Computed values

| crystal | symmetry | method | result |
|---|---|---|---|
| Au2BaGa2Hf | No. 187 | SCAN+rVV10 | near-Fermi-level density of states (DOS, window half-width ≈ 0.2 eV) 0.429 states/eV per atom |
| Fe3Rh2 | No. 139 | r2SCAN+rVV10 | near-Fermi-level density of states (DOS, window half-width ≈ 0.2 eV) 0.652 states/eV per atom; spin polarization near the Fermi level -67.19 %; highest spin magnetic moment among all atomic sites 3.433 Bohr magnetons |